Simulation summary

At the r²SCAN with HSE06 band edges level, a film of Zr5Si3 on Si(111), with Mg segregated at the interface (remark: this method failed its lab check) shows an electron barrier of 0.38 eV and a hole barrier of 0.73 eV.